DFT results

Calculations on tetragonal Pd₄Pt₄Bi [I4/mmm] with r²SCAN+rVV10 yield an atomic volume of 15.8 A^3/atom.
Calculations on tetragonal Sr₂HfGeO₆ [I4/m] with HSE06 hybrid DFT yield an atomic volume of 12.3 A^3/atom.
With r²SCAN+rVV10, we obtain for rhombohedral Rb(HNO₃)₆(NO₃) [R3] (spin polarization neglected) a ΔE_f of -0.57 eV/atom.
Calculations on orthorhombic Cr₂HfO₈ [Cmcm] with r²SCAN+rVV10 yield an atomic volume of 15.7 A^3/atom.
Calculations on rhombohedral CaBePF [R-3m] with r2SCAN meta-GGA yield a bulk elastic modulus of 86 GPa.
With r²SCANh, we obtain for triclinic LiPbCu₁₅Zn₇Sn₈S₃₂ [P1] a calculated E_gap of 1.11 eV.
Calculations on hydrogen in an interstitial position (Hᵢ) in orthorhombic CuAlI₄ [I222] with r²SCAN+rVV10, against HSE06's band edges (remark: relaxed again to a b axis 13% shorter than its try's) yield an ionisation energy of the defect's deepest level with respect to the closer band edge of 1.63 eV, an E_C − E_D of 2.42 eV, an acceptor CTL w.r.t. VBM of 1.63 eV and a H⁺ interstitial formation energy at the valence band edge of 0.94 eV.
With r²SCAN+D4, we obtain for monoclinic dialuminum tritelluride [C2/m] a ΔE_f of -0.50 eV/atom. When Al2Te3 (phase not stated) is measured, the formation enthalpy is -78 kcal/mol, or -0.676 eV/atom (298 K, combustion microbomb calorimetry).
Calculations on the (010) surface of monoclinic Au₂SiSe₃ [Cc] with DFT (PBEsol) yield a specific surface energy of 0.28 J/m2.
Calculations on orthorhombic LiCuAl₂S₄ [Pmn2₁] with HSE06 hybrid DFT yield a calculated smallest direct gap of 3.49 eV.
Calculations on the (11-2) surface of Au5Bi2Sb4 [C2/c] with r²SCAN+D4 yield a specific surface energy of 0.60 J/m2.
Calculations on ScAlO3 [R3c] with HSE06 with spin-orbit coupling yield an E_g,dir − E_g (HSE06+SOC) of 0.15 eV and a spin–orbit lowering of the HSE06 gap E_g of 0.00 eV.
With r²SCAN+rVV10, we obtain for orthorhombic ZnGe₂I₆ [Fdd2] a magnetic moment of 0.00 μB/atom.
Calculations on tetragonal La₃CSb [P4/mbm] with r2SCAN meta-GGA yield a shear elastic modulus of 34 GPa and an E-modulus of 87 GPa.
Calculations on OsIr3Al5 [I4mm] with r2SCAN meta-GGA yield a shear elastic modulus of 98 GPa and an E-modulus of 258 GPa.
With r²SCANh, we obtain for monoclinic Tb₂MgZrO₆ [P2₁/c] a clamped-ion dielectric permittivity ε(∞) of 3.95, a frequency of the softest optical mode at the Brillouin-zone center of 79 1/cm and a highest Γ-point phonon frequency including LO–TO splitting of 696 1/cm.
Calculations on the (11-21) surface of La3MnAlS7 [P63] with r2SCAN meta-GGA (remark: may be polar) yield a specific surface energy of 0.77 J/m2.
Calculations on orthorhombic HoGaO₃ [Pnma] with r2SCAN meta-GGA yield an atomic volume of 10.8 A^3/atom.
Calculations on rhombohedral LaAg₁₃Al₁₂O₂₆ [R-3] with r2SCAN meta-GGA yield an atomic volume of 11.5 A^3/atom.
Calculations on monoclinic Ca₂Ru₂Al₂B [C2/m] with r2SCAN meta-GGA yield a bulk elastic modulus of 73 GPa.
Calculations on the (110) surface of tetragonal V₅NiRh₂ [P-4m2] with r2SCAN meta-GGA yield an E_vac − E_F of 4.14 eV.
With r²SCAN+rVV10, we obtain for NaAlO2 [Pnma] a ΔE_f of -2.80 eV/atom. Measurements on NaAlO2 (Pna21) find a formation enthalpy of -273 kcal/mol (298 K).
Calculations on rhombohedral CsLaO₂ [R-3m] with r²SCAN, with faces that a learned potential relaxed and DFT didn't yield a 5 nm particle formation energy from slabs optimized with a machine learning potential rather than DFT of -2.698 eV/atom.
Calculations on triclinic La₄Si₄O₁₃ [P-1] with r2SCAN meta-GGA yield a shear elastic modulus of 48 GPa and an E-modulus of 123 GPa.
Calculations on monoclinic Rb₅Ce₂GdS₈ [C2/m] with r²SCAN+rVV10 yield an atomic volume of 29.4 A^3/atom.
Calculations on rhombohedral Co₄Si₃P [R3] with r2SCAN meta-GGA yield an atomic volume of 10.5 A^3/atom.
With HSE06 hybrid DFT, we obtain for cubic ThTaN₃ a magnetic moment of 0.00 μB/atom.
Calculations on the (0001) surface of hexagonal Ni₄Cu₇Zn [P6₃] with r2SCAN meta-GGA (remark: on the NiCuZn side of (0001), with the saddle 0.39 eV below the gas) yield a kinetic barrier to dissociative adsorption of H₂ gas with the r2SCAN meta-GGA of 0 eV.
Calculations on monoclinic NaB₄N₄H [P2₁/c] with r2SCAN meta-GGA yield an atomic volume of 10.7 A^3/atom.
With HSE06 hybrid DFT, we obtain for orthorhombic InGaSbAs [Pca2₁] an atomic volume of 28.4 A^3/atom.
Calculations on the (110) surface of zinc-blende AlAs [F-43m] with r2SCAN meta-GGA (remark: on (110), next to Al and As) yield a r2SCAN H₂* dissociation barrier of 0.87 eV, a kinetic barrier to dissociative adsorption of H₂ gas with the r2SCAN meta-GGA of 0.81 eV, a DFT-r2SCAN energy of side-by-side H₂ dissociation products of -0.18 eV and a transition-state (TS) energy for H₂ splitting at the r2SCAN level of 0.81 eV.
With HSE06+D3, we obtain for monoclinic GeSi₁₁C₁₂ [Pm] a calculated E_gap of 3.07 eV.